DFT results

Calculations on Hg₃RbCl₇ (C2/m, #12) with r²SCAN+rVV10 yield an average electron effective mass of 0.50 m_e.